r²SCAN+rVV10 run on VTe3 in Cmcm finished: magnetic moment = 0.00 μB per atom
HSEsol run on Zn16Ge15BiSb31Te in P1 finished: magnetic moment = 0.00 μB per atom